| Formula | Space group | Case | Functional | Result |
|---|---|---|---|---|
| Ru | P63/mmc | adsorbed atomic O on the (0001) surface, unreconstructed, with the A step (close-packed, with a square microfacet), on the vicinal (01-19) surface with terraces 10.5 Å wide on average, between A and B steps in turn, one O per 8.1 Å of step, with O in the terrace's middle, in an fcc hollow, bonded to 3 Ru of the terrace | DFT-PBEsol | height above the unrelaxed terrace 1.34 Å; shortest O-Ru distance 2.01 Å |
| Cu | Fm-3m | adsorbed atomic O on the (111) surface, unreconstructed, with the A step (close-packed, with a square microfacet), on the vicinal (557) surface with terraces 12.4 Å wide, one O per 7.6 Å of step, with O in the terrace's middle, in an hcp hollow, bonded to 3 Cu of the terrace | DFT-PBEsol | height above the unrelaxed terrace 1.17 Å; shortest O-Cu distance 1.88 Å |